Simulation summary

Task: estimate the r2SCAN result for TlRb4Br5 (I4, tetragonal).
Answer: elastic modulus C44 3.65 GPa, highest zone-center phonon frequency of the computed cell 96.31 1/cm, isotropic Poisson ratio (VRH) 0.300, polycrystalline P-wave velocity 2.507 km s⁻¹, isotropic aggregate VS 1.341 km s⁻¹ and Debye temperature ΘD from the average sound velocity 129.8 K

Task: estimate the PBEsol+DMFT result for AlCoPtTi (F-43m, cubic) (remark: not the ground state).
Answer: largest paramagnetic-state d-shell local moment at long times 1.236 Bohr magnetons and largest unscreened (instantaneous) d-shell local moment 1.655 Bohr magnetons